With PBE+D3(BJ), we obtain for Sb substituting for S in WVS2Se2 (P-6m2) (1 in 8) an electronic density of states near the Fermi level (within about 0.4 eV) of 0.425 states/eV per atom, a degree of spin polarisation around EF of -12.74 %, a total magnetic moment per cell of 3.14 μ_B and a max. atomic spin moment ms of 0.763 μ_B.
Calculations on substitutional manganese on the molybdenum site in ZrMo2 Laves phase (1-in-16 replacement) with r²SCAN yield an electronic density of states near the Fermi level (within about 0.4 eV) of 0.597 states/eV per atom.
With LDA, we obtain for substitutional bismuth on the germanium site in NaAlGe (P4/nmm, No. 129) (1-in-8 replacement) an electronic density of states near the Fermi level (within about 0.4 eV) of 0.185 states/eV per atom.
With r²SCAN, we obtain for a neutral vanadium-site vacancy in a sheet of VOCl (24-atom supercell) an electronic density of states near the Fermi level (within about 0.4 eV) of 0.412 states/eV per atom, a degree of spin polarisation around EF of 99.97 %, a total magnetic moment per cell of 11 μ_B and a max. atomic spin moment ms of 1.259 μ_B.
Calculations on TiVFe2 (P4/mmm) (under +1% of biaxial strain in the (001) plane) with PBEsol yield an electronic density of states near the Fermi level (within about 0.4 eV) of 0.936 states/eV per atom, a degree of spin polarisation around EF of 38.00 % and a max. atomic spin moment ms of 0.561 μ_B.
With PBEsol, we obtain for substitutional arsenic on the silicon site (site 3 of 4) in ordered Hf0.25Zr0.25Ti0.5Si (Pm, No. 6) (with 25% arsenic) an electronic density of states near the Fermi level (within about 0.4 eV) of 0.475 states/eV per atom.
Calculations on Nb2Ru3Co3 (P-4m2, No. 115) with PBEsol yield an electronic density of states near the Fermi level (within about 0.4 eV) of 1.080 states/eV per atom.
Calculations on PdAuIn8 (C222, No. 21) with PBE yield an electronic density of states near the Fermi level (within about 0.4 eV) of 0.464 states/eV per atom and an enthalpy of mixing ΔH_mix from the Ccce end members AuIn4 and PdIn4 of 0.012 meV/atom.
With PBE, we obtain for Ta2VC3 (C2/c) an electronic density of states near the Fermi level (within about 0.4 eV) of 0.434 states/eV per atom.
Calculations on FeCo2O4 (Fd-3m) with PBEsol yield an electronic density of states near the Fermi level (within about 0.4 eV) of 0.538 states/eV per atom, a degree of spin polarisation around EF of -74.10 % and a max. atomic spin moment ms of 3.284 μ_B.
With r²SCAN, we obtain for vaesite (NiS2) an electronic density of states near the Fermi level (within about 0.4 eV) of 0.700 states/eV per atom.
With rev-vdW-DF2, we obtain for a neutral tin-site vacancy in alpha-SnO (32-atom supercell) an electronic density of states near the Fermi level (within about 0.4 eV) of 0.133 states/eV per atom.
With PBEsol, we obtain for substitutional titanium on the molybdenum site in C15 HfMo2 (1-in-16 replacement) an electronic density of states near the Fermi level (within about 0.4 eV) of 0.622 states/eV per atom.
Calculations on a neutral C interstitial in IrRhCu6 (P-6m2) (24-atom cell) with r²SCAN yield an electronic density of states near the Fermi level (within about 0.4 eV) of 0.587 states/eV per atom.
Calculations on neutral interstitial antimony in marcasite-type NiSb2 (24-atom supercell) with PBE yield an electronic density of states near the Fermi level (within about 0.4 eV) of 0.474 states/eV per atom.
Calculations on In substituting for Sn (site 3 of 5) in Sn5Ge4Si (Cm) (1 in 15) with PBEsol yield an electronic density of states near the Fermi level (within about 0.4 eV) of 0.116 states/eV per atom.
Calculations on Ti4Co7Ge6 (Im-3m, No. 229) with LDA (remark: doubtful) yield an electronic density of states near the Fermi level (within about 0.4 eV) of 0.651 states/eV per atom.
Calculations on TaNb6C7 (R-3m, No. 166) with r²SCAN yield an electronic density of states near the Fermi level (within about 0.4 eV) of 0.352 states/eV per atom.
Calculations on substitutional antimony on the arsenic site in rocksalt SnAs (with 12.5% antimony) with r²SCAN (remark: doubtful) yield an electronic density of states near the Fermi level (within about 0.4 eV) of 0.376 states/eV per atom.
Calculations on Co3NiSi4 (R3) with r²SCAN+rVV10 yield an electronic density of states near the Fermi level (within about 0.4 eV) of 0.333 states/eV per atom.
Calculations on substitutional boron on the nitrogen site (site 1 of 2) in Ti5C2N3 (C2/m, No. 12) (with 11.1% boron) with LDA yield an electronic density of states near the Fermi level (within about 0.4 eV) of 0.314 states/eV per atom.
With TPSS, we obtain for substitutional germanium on the gallium site (site 3 of 5) in ordered GaP0.2Sb0.8 (R3m, No. 160) (with 20% germanium) (remark: doubtful) an electronic density of states near the Fermi level (within about 0.4 eV) of 0.254 states/eV per atom.
With PBE, we obtain for HfTaC2 (R-3m, No. 166) an electronic density of states near the Fermi level (within about 0.4 eV) of 0.263 states/eV per atom.
Calculations on substitutional vanadium on the hafnium site (next to 1 C and 2 N) in Hf4CN (Cmmm, No. 65) (with 12.5% vanadium) with PBE yield an electronic density of states near the Fermi level (within about 0.4 eV) of 0.486 states/eV per atom.